Computed values

* Cu2Ta5V5 (Pmma), 2 + 2 superlattice: r²SCAN density ρ 11.78 g/cm3, mean nearest-neighbour distance 2.554 angstrom, lattice parameter a 4.524 angstrom, unit-cell parameter b 9.143 angstrom, unit-cell parameter c 8.772 angstrom, average bond length from V to its 14 closest atoms 2.832 angstrom
* CdMgTe2 (Pmmn), 2 + 2 superlattice: r²SCAN density ρ 5.956 g/cm3, mean nearest-neighbour distance 2.984 angstrom, lattice parameter a 4.264 angstrom, unit-cell parameter b 6.004 angstrom, unit-cell parameter c 8.536 angstrom, average bond length from Cd to its 6 closest atoms 3.035 angstrom